- interstitial hydrogen near the interface between SiO₂ and Si(110), interface 1, 0.2 Å deep in Si, 1 bonded Si neighbours when charged +1, 1 when charged -1: TASK (remark: one site in one model; its depth differs with its charge; the same calculation in HSE06 missed its lab check) transition level above valence band of Si (+1/-1) 0.70 eV
- threefold-coordinated Si atom (Si_2O≡Si•) near the interface of La-doped HfO₂/SiO₂ on Si(001), 0.5 Å below the upper SiO₂/Si(001) interface (interface 1), in the Si: TASK (remark: one site in one model; the same calculation in HSE06 failed its lab check) transition level above valence band of Si (0/-1) 0.93 eV